Computed values

Task: estimate the DFT-r2SCAN result for the (11-20) surface of KLi2LuSb2 (space group P-3m1) (4.6 Å film).
Answer: EA 2.43 eV

Task: estimate the HISS result for the (11-20) rhombohedral SnZrBr6 surface (space group R-3, no. 148) (film 17.1 angstroms in thickness).
Answer: EA 4.73 eV

Task: estimate the DFT-PBEsol result for the (1 1 0) orthorhombic SrScCuSeTe2 surface (space group Cmcm, no. 63) (film 7.9 angstroms in thickness).
Answer: EA 3.69 eV

Task: estimate the r2SCAN+rVV10 result for the (0 0 1) orthorhombic dilithium peroxide surface (space group Pnma, no. 62) (film 9.2 angstroms in thickness).
Answer: EA 2.01 eV

Task: estimate the r2SCAN+D3(BJ) result for a two-dimensional structure of monoclinic MgPbBr4 (space group P2/m, no. 10) (1L).
Answer: EA 3.42 eV

Q: What does DFT-HSE06 give for the (1 0 0) tetragonal LiMgBN2 surface (space group I-4m2, no. 119) (film 11.3 angstroms in thickness)?
A: The EA is 1.88 eV.

Q: What does DFT-PBEsol give for the (1 1 0) orthorhombic HgZn2S3 surface (space group Cmc21, no. 36) (film 7.6 angstroms in thickness)?
A: The EA is 4.18 eV.

Q: What does DFT-HSE06 give for the (1 0 0) orthorhombic ordered HgSe0.5Te0.5 surface (space group Pmn21, no. 31) (film 6.7 angstroms in thickness)?
A: The EA is 4.16 eV.

Q: What does DFT-r2SCAN give for the (100) surface of InTaO4 (space group Cmmm) (10.1 Å film)?
A: The EA is 6.40 eV.

Task: estimate the HISS+SOC result for the (0 0 1) monoclinic BiGaO3 surface (space group P21/c, no. 14) (film 3.8 angstroms in thickness).
Answer: EA 2.24 eV

Q: What does DFT-PBEsol give for the (11-20) hexagonal BaCuSb surface (space group P63/mmc, no. 194) (film 9.1 angstroms in thickness)?
A: The EA is 2.75 eV.

Q: What does DFT-r2SCAN give for the (010) surface of Pb4SnSSe4 (space group C2/m) (8.5 Å film)?
A: The EA is 3.39 eV.

Task: estimate the r2SCAN+D3(BJ) result for a two-dimensional structure of rhombohedral InSbSeTe2 (space group R-3m, no. 166) (1L) (remark: doubtful).
Answer: EA 4.86 eV

Q: What does DFT (LDA) give for the (11-20) rhombohedral ordered InP0.75Sb0.25 surface (space group R3m, no. 160) (film 8.5 angstroms in thickness)?
A: The EA is 4.19 eV.

Q: What does DFT (LDA) give for the (1 1 0) orthorhombic CaBiO2I surface (space group Cmcm, no. 63) (film 5.2 angstroms in thickness)?
A: The EA is 2.29 eV.

Task: estimate the HSE06+D3(BJ) result for a sheet of WMo2S5Te (space group Cm) (1 layer) (remark: doubtful).
Answer: EA 3.55 eV

Q: What does DFT-PBEsol give for the (1 0 0) tetragonal Cs3ReO4 surface (space group I-42m, no. 121) (film 16.8 angstroms in thickness)?
A: The EA is 2.13 eV.

Task: estimate the DFT (LDA) result for the (1 0 0) tetragonal TiGeO4 surface (space group I-4m2, no. 119) (film 7.4 angstroms in thickness).
Answer: EA 4.58 eV

Q: What does DFT-HSE06 give for the (1 0 0) tetragonal In3Ga2As2Sb3 surface (space group I-4m2, no. 119) (film 8.7 angstroms in thickness)?
A: The EA is 3.93 eV.

Task: estimate the DFT-r2SCAN result for the (11-20) trigonal LiGeBiTe3 surface (space group P3m1, no. 156) (film 8.5 angstroms in thickness).
Answer: EA 3.73 eV

Q: What does DFT-HSE06 give for the (1 0 0) orthorhombic barium metaniobate surface (space group Pbam, no. 55) (film 6.1 angstroms in thickness)?
A: The EA is 2.78 eV.

Q: What does DFT-HSE06 give for the (100) surface of YSc2N3 (space group P21/m) (5.6 Å film)?
A: The EA is 2.60 eV.

Q: What does DFT-r2SCAN give for the (0 0 1) monoclinic CsZnBr3 surface (space group C2/m, no. 12) (film 11.6 angstroms in thickness)?
A: The EA is 1.95 eV.

Task: estimate the TM result for a two-dimensional structure of rhombohedral Sn3TeSe8 (space group R-3m, no. 166) (2-layer-thick film).
Answer: EA 5.33 eV

Q: What does r2SCAN+D3(BJ)-ATM give for the (010) surface of ZnInGeAs3 (space group Cm) (4.1 Å film)?
A: The EA is 3.86 eV.

Q: What does DFT-HSE06 give for the (11-20) rhombohedral strontium zincate surface (space group R-3m, no. 166) (film 5.7 angstroms in thickness)?
A: The EA is 1.80 eV.

Task: estimate the HLE16 result for the (1 1 0) tetragonal Mg5ZnO6 surface (space group P-4m2, no. 115) (film 4.0 angstroms in thickness).
Answer: EA 3.04 eV

Task: estimate the r2SCAN+D3(BJ)-ATM result for the (1 0 0) tetragonal K2CdGeO4 surface (space group I-4, no. 82) (film 11.8 angstroms in thickness).
Answer: EA 3.25 eV

Q: What does HSE06+D3(BJ) give for a two-dimensional structure of orthorhombic WSSe (space group Pnma, no. 62) (2-layer-thick film)?
A: The EA is 3.58 eV.

Task: estimate the DFT-PBEsol result for the (1 0 0) tetragonal InGaAl2P4 surface (space group I-42m, no. 121) (film 8.4 angstroms in thickness).
Answer: EA 4.27 eV

Task: estimate the HSE12+SOC result for a (010)-oriented slab of osmium ditelluride (about 13 Å thick, with selenium in place of the outermost tellurium).
Answer: EA 4.43 eV

Q: What does DFT-HSE06 give for the (001) surface of Ti2VO6 (space group Pnnm) (12.4 Å film)?
A: The EA is 3.34 eV.